At the r2SCAN+rVV10 level, a 5-layer stack of BN in Ab Bc Ab Ba Ac stacking (site letters run upward through the stack, cations lowercase and anions uppercase) (remark: not checked against measurements) shows a mean electrostatic potential at layer 5's atoms minus layer 4's (from the bottom) of 91.0 mV and an electron transfer upward from layer 4 to layer 5 of -2.97 ×10¹² cm⁻².

According to r2SCAN+rVV10, a 5-layer stack of WS2 in AbA BcB CaC AcA CbC stacking (sites lettered from the bottom, anions in capitals) (remark: not checked against measurements) has a mean electrostatic potential at layer 5's atoms minus layer 4's (from the bottom) of -60.3 mV and an electron transfer upward from layer 4 to layer 5 of 1.70 ×10¹² cm⁻².